Simulation summary

r2SCAN+rVV10 run on MoFe5Ge2 [P-4m2] (remark: doubtful: it includes the strain energy of another functional's geometry) finished: mixing energy relative to Fe3Ge and Mo3Ge in the Pm-3n structure = 142.3 meV/atom